DFT results

tetragonal BaHgAsF (P4/nmm), under 4.5 GPa pressure | DFT-LDA | mean atomic volume 20 Å³ per atom
cubic NbB12 (Fm-3m) | GGA-PBEsol | electronic density of states near the Fermi level (within about 0.4 eV) 0.143 states/eV per atom | shear modulus (VRH average) 176.4 GPa | isotropic Young's modulus in the Voigt–Reuss–Hill (VRH) scheme 426.8 GPa | single-crystal elastic constant C11 389.3 GPa | single-crystal elastic constant C12 172.7 GPa | single-crystal elastic constant C44 244.7 GPa